{"compound": "H2O2 adsorbed on hydroxylated bixbyite In2O3(111), with 3.4 bridging OH per nm²", "system": "coverage 0.56 per nm², intact", "method": "r²SCAN+rVV10", "shortest O(adsorbate)-In(surface) bond length [Å]": 2.27, "r_min(H···O), hydrogen bond O–H···O with adsorbate as H donor [Å]": 1.50, "largest Δr(O–H) upon adsorption [Å]": 0.067, "largest Δr(O–O) upon adsorption [Å]": 0.010}